Simulation summary

| Compound | Case | Theory | Remark | Transition level above valence band of In0.5Ga0.5As (+1/0) [eV] |
|---|---|---|---|---|
| regular As-As bond with an added N atom near the Al₂O₃/As-terminated In₀.₅Ga₀.₅As(001) interface | 1.2 Å into the In0.5Ga0.5As from interface 1, the upper As-terminated (001) face of In0.5Ga0.5As against Al2O3 | TASK | one site in one model; a metastable level in HSE06; includes a wider rearrangement of the stack; the same calculation in HSE06 missed its lab check | 0.50 |